Calculated properties

formula, symmetry, case, theory, result
GaAl2N3, P3m1, -2% biaxial strain in the (0001) plane, r2SCAN meta-GGA, strain energy 14.54 meV atom⁻¹; ⟨σ_∥⟩ (tension positive) -10.87 GPa
ilmenite-type MgGeO3, R-3, "+3% biaxial strain in the (10-10) plane, other dimensions held", MACE-MPA-0+D3(BJ) (machine-learned potential), strain energy 20.39 meV atom⁻¹; ⟨σ_∥⟩ (tension positive) 10.26 GPa
Hf2S, P63/mmc, +1.2% uniaxial strain along [11-20], r2SCAN meta-GGA, strain energy 1.306 meV atom⁻¹; uniaxial stress σ (positive in tension) 1.928 GPa
coesite (SiO₂), C2/c, +1% biaxial (010) strain at constant perpendicular cell length, non-SCC DFTB (tight binding), strain energy 2.072 meV atom⁻¹; ⟨σ_∥⟩ (tension positive) 3.046 GPa
Al₂O₃, R3m, +1.2% (101̄0) biaxial strain, rigid-ion Morse (force field), strain energy 2.272 meV atom⁻¹; ⟨σ_∥⟩ (tension positive) 3.419 GPa
Mg2CdZnO4, R-3m, +3% uniaxial strain along [0001], GGA-PBEsol, strain energy 6.830 meV atom⁻¹; uniaxial stress σ (positive in tension) 7.467 GPa
Hf₂ZrTiO₈, Cmm2, +2.4% biaxial (001) strain at constant perpendicular cell length, GGA-PBEsol, strain energy 18.45 meV atom⁻¹; ⟨σ_∥⟩ (tension positive) 9.630 GPa
h-BN, P63/mmc, +1% uniaxial strain along [11-20], DFT-LDA, strain energy 2.274 meV atom⁻¹; uniaxial stress σ (positive in tension) 8.464 GPa